First-principles data

We ran RPBE//rev-vdW-DF2 on the reaction MoO(NH)(OH)* → Mo(NH)(OH)* + O* on Mo/N-terminated β-Mo2N(001) (remark: this method puts whole depositions too far uphill) and found that its reaction energy at infinite separation of the adsorbed species is 0.36 eV.
When Hf0.5Zr0.5O2, tetragonal, S.G. P42/nmc, cation sites 6.25% Ca and 6.25% W (fully relaxed, single Hf14Zr14Ca2W2O64 SQS) is calculated with r2SCAN meta-GGA (remark: the same calculation in r2SCAN+rVV10 missed its lab check; the tetragonal cell is distorted, and is tetragonal only on average), the one third of the trace of the static dielectric tensor at fixed strain is 44.9, the lowest principal static κ at fixed strain is 21.3, the intermediate principal static κ at fixed strain is 49.4 and the maximum principal value of the clamped static dielectric tensor (constant strain) is 63.9.